First-principles data

When Mg2Ag3 (I4/mmm) is calculated with r2SCAN, the 4d-projected electron count per Ag site in the occupied bands is 9.9 and the occupied Ag 4d band centre relative to E$_{F}$ is -5.21 eV.

We ran r2SCAN on CaScO(BO3) (Pnma) and found that its CBM effective mass is 3.20 m_e.

When the Mg-Ir-Cu compound Mg$_{2}$IrCu (P4/mmm, no. 123) is calculated with r2SCAN, the bandwidth of hyperbolic dispersion is 0.00 eV and the average interband contribution to Im(ε) in the 800–2500 nm range is 36.

We ran r2SCAN on recoil-free γ-ray resonance absorption by iridium-193 in Mg-Ta-Ir compound MgTa$_{2}$Ir$_{3}$ (P4/mmm, no. 123) and found that its ⟨δ⟩ relative to Ir metal is 0.80 mm/s.